Calculations on V14Mn11C10 in I4/m (double counting: fixed, bands: pbesol, kelvin: 600) with PBEsol+DMFT at 600 K with a fixed double counting, paramagnetic yield a paramagnet's gap by DMFT of 0.0 eV, a paramagnet's largest lasting local moment along one axis by DMFT of 2.60 μB and a largest instantaneous local moment along one axis by DMFT of 3.07 μB.
Calculations on FrDy2AlO5 in R-3c with DFT (r2SCAN) yield an energy of formation of -3.22 eV per atom.
Calculations on WS4 in P1 with r²SCAN+rVV10 yield a volume of 23.4 Å³ per atom.
With DFT (r2SCAN), we obtain for Be3Sc2Th3O12 in Ia-3d a computed band gap of 3.61 eV.